At the r²SCAN+rVV10 level, S4SrTaTl (P21/m) (remark: elastically unstable) shows a mass density of 5.08 g/cm³.

According to r²SCAN+rVV10, C14H10CdN6Zn (Cccm) has a mass density of 1.67 g/cm³.

At the r²SCAN+rVV10 level, Cu2F8Ti (C2/m) shows a mass density of 4.17 g/cm³.

At the DFT-r2SCAN level, AuBa3 (Pnma) (remark: elastically unstable) shows a mass density of 5.22 g/cm³.

According to r²SCAN+rVV10, Ba6PtSb2 (P-62m) has a mass density of 5.98 g/cm³.

At the r²SCAN+rVV10 level, (C10H10N2I)(PF6) (C2/m) shows a mass density of 2.06 g/cm³.

At the DFT-r2SCAN level, Zr10Bi3Sb3 (P-62m) shows a mass density of 8.51 g/cm³.

According to r²SCAN+rVV10, Bi2CaZn2 (P-3m1) has a mass density of 7.27 g/cm³.

At the r²SCAN+rVV10 level, WMoSe4 (Cmm2) (remark: elastically unstable) shows a mass density of 7.85 g/cm³.

According to r²SCAN+rVV10, La2N (P-3m1) has a mass density of 6.23 g/cm³.

According to r²SCAN+rVV10, AuIn4S3 (Pmmn) has a mass density of 6.44 g/cm³.

At the DFT-r2SCAN level, Ag2F6Ru (P4/mnc) shows a mass density of 5.42 g/cm³.

At the DFT-r2SCAN level, silver orthogermanate (P-1) shows a mass density of 7.21 g/cm³.

According to DFT-r2SCAN, γ-AlCe3 has a mass density of 7.04 g/cm³. When AlCe3 (hexagonal, P63/mmc) is measured, the density is 6.342 g/cm³ (X-ray density).

According to DFT-r2SCAN, Ca2LaN4V (Pmn21) has a mass density of 4.08 g/cm³.

According to DFT-r2SCAN, Sr2Mg3Au4Al (P-4m2) has a mass density of 7.62 g/cm³.

According to DFT-r2SCAN, Ba5Bi2O11 (C2) has a mass density of 6.84 g/cm³.

According to DFT-r2SCAN, Al2Fe2IrRuTi2 (P-4m2) has a mass density of 8.71 g/cm³.

At the DFT-r2SCAN level, N-niobia shows a mass density of 4.46 g/cm³. Experiment gives Nb2O5 (phase not stated) a density of 4.55 g/cm³.

At the r²SCAN+rVV10 level, F5O2Ru (Immm) shows a mass density of 3.17 g/cm³.

At the DFT-r2SCAN level, Bi2Ge3S6 (C2/m) shows a mass density of 5.16 g/cm³.

At the DFT-r2SCAN level, AlBaZn2 (Cmcm) (remark: elastically unstable) shows a mass density of 4.98 g/cm³.

According to r²SCAN+U, NH4NiGa2(PO4)3·2H2O (C2/c) has a mass density of 3.13 g/cm³.

At the DFT-r2SCAN level, AlY6Zn (I4/mmm) shows a mass density of 4.54 g/cm³.

According to DFT-r2SCAN, ZnIn8Sn2 (C2/m) (remark: elastically unstable) has a mass density of 7.16 g/cm³.

According to DFT-r2SCAN, P3Te2O12 (R-3) has a mass density of 3.82 g/cm³.

At the r²SCAN+rVV10 level, plutonium telluride (Fm-3m) shows a mass density of 9.91 g/cm³. In experiments on it, the density is 10.33 g/cm³ (NaCl type, from X-ray cell).

According to r²SCAN+rVV10, PPt2Te2 (P63/mmc) has a mass density of 10.5 g/cm³.

At the DFT-r2SCAN level, SrTaO2N (Ama2) shows a mass density of 8.00 g/cm³.

At the r²SCAN+U level, O10P2V2Zn (Fdd2) shows a mass density of 4.10 g/cm³.

At the DFT-r2SCAN level, C2Cr3Mo2 (C2/m) shows a mass density of 8.41 g/cm³.

According to DFT-r2SCAN, NdGa (Cmcm) has a mass density of 6.74 g/cm³.